First-principles data

Formula & Space group & System & Theory & Remark & Result \\
\hline
β-Si$_{3}$N$_{4}$ & P6$_{3}$/m, #176 & substitutional Ge impurity at the N site, charge +2, spin 1/2, on the N site with 3 Si at a mean 1.73 Å, about C1 symmetry, nucleus: N with 3 Si at 1.70 to 1.75 Å, 2.83 Å from the atom with the most spin & PBEsol on HSE06 geometries & this charge is never the stable one & ¹⁴N Fermi contact hyperfine constant 11.9 MHz; ¹⁴N anisotropic hyperfine constant b (A∥ = a + 2b) 5.16 MHz; ¹⁴N nuclear quadrupole coupling constant -1.66 MHz; atomic spin population (Voronoi partitioning) 0.097 electrons \\
sinoite (Si$_{2}$N$_{2}$O) & - & substitutional F impurity at the O site neighboring a vacancy on the Si sublattice, charge -2, spin 1/2, about C1 symmetry, nucleus: N with 2 Si at 1.62 to 1.63 Å, 3.0 Å from the atom with the most spin & r2SCAN on HSE06 geometries & in a test radical the isotropic part was over 25% off the all-electron value & ¹⁴N Fermi contact hyperfine constant 23.0 MHz; ¹⁴N anisotropic hyperfine constant b (A∥ = a + 2b) 4.28 MHz \\
hexagonal GaN & - & substitutional Mn impurity at the Ga site, charge -1, spin 5/2, about C3v symmetry, nucleus: N with 4 Ga at 1.95 to 1.96 Å, 3.23 Å from the atom with the most spin & HSE06 & - & ¹⁴N Fermi contact hyperfine constant 0.56 MHz; ¹⁴N anisotropic hyperfine constant b (A∥ = a + 2b) 0.19 MHz; ¹⁴N nuclear quadrupole coupling constant 0.06 MHz; atomic spin population (Voronoi partitioning) 0.008 electrons; spin-up minus spin-down s occupation in the atom's PAW sphere 0.001 electrons; atomic p spin population ρ$_{p}$ (PAW sphere) 0.003 electrons \\
wurtzite AlN & P6$_{3}$mc, #186 & substitutional As impurity at the Al site, charge -1, spin 1/2, about Cs symmetry, nucleus: N with 4 Al at 1.88 to 1.90 Å, 3.33 Å from the atom with the most spin, mean of 2 alike & r2SCAN on HSE06 geometries & this charge is never the stable one; in a test radical the isotropic part was over 25% off the all-electron value & ¹⁴N Fermi contact hyperfine constant 6.34 MHz; ¹⁴N anisotropic hyperfine constant b (A∥ = a + 2b) 0.93 MHz \\
sapphire (Al$_{2}$O$_{3}$) & - & substitutional C impurity at the Al site neighboring a substitutional N impurity at the O site, charge +1, spin 1/2, about C1 symmetry, nucleus: N with 1 C at 1.33 Å and 2 Al at 2.05 to 2.13 Å, part of the defect and with the most spin & HSE06 & this charge is never the stable one & ¹⁴N Fermi contact hyperfine constant 29.5 MHz; ¹⁴N anisotropic hyperfine constant b (A∥ = a + 2b) 32.3 MHz; ¹⁴N nuclear quadrupole coupling constant -4.05 MHz; electric field gradient asymmetry parameter 0.81; atomic spin population (Voronoi partitioning) 0.616 electrons; spin-up minus spin-down s occupation in the atom's PAW sphere 0.018 electrons \\
diamond cubic Si & Fd-3m & Au on Si's site next to N on Si's site, charge +1, spin 1/2, about C1 symmetry, nucleus: N with 3 Si at 1.85 to 1.86 Å, part of the defect, 4.39 Å from the atom with the most spin & r2SCAN on HSE06 geometries & in a test radical the isotropic part was over 25% off the all-electron value & ¹⁴N Fermi contact hyperfine constant 0.50 MHz; ¹⁴N anisotropic hyperfine constant b (A∥ = a + 2b) 0.38 MHz \\
baddeleyite-type HfO$_{2}$ & - & substitutional N impurity at the O site neighboring an interstitial H atom, charge +1, spin 1/2, on the O site with 3 Hf at a mean 2.08 Å, about C1 symmetry, nucleus: N with 1 H at 1.03 Å and 3 Hf at 2.17 to 2.50 Å, part of the defect and with the most spin & PBEsol on HSE06 geometries & this charge is never the stable one & ¹⁴N Fermi contact hyperfine constant 17.6 MHz; ¹⁴N anisotropic hyperfine constant b (A∥ = a + 2b) 30.2 MHz; atomic spin population (Voronoi partitioning) 0.596 electrons \\
BN & F-43m, #216 & vacancy on the B sublattice, charge -1, spin 1, about Cs symmetry, nucleus: N with 3 B at 1.49 to 1.51 Å, 2.76 Å from the atom with the most spin & r2SCAN on HSE06 geometries & in a test radical the isotropic part was over 25% off the all-electron value & ¹⁴N Fermi contact hyperfine constant 18.2 MHz; ¹⁴N anisotropic hyperfine constant b (A∥ = a + 2b) 8.33 MHz \\